First-principles data

When Fm-3m PbS(100) on Pnma SrH2(011) is calculated with r2SCAN+rVV10, the interface separation energy is 0.640 J/m², the d_min (film–substrate) is 2.28 Å and the interface dipole potential step ΔV is 0.634 eV.
When P-3m1 MgI2(0001) on R-3m MgB9N(10-11) is calculated with r2SCAN+rVV10, the interface separation energy is 0.349 J/m², the d_min (film–substrate) is 2.50 Å and the interface dipole potential step ΔV is -1.17 eV.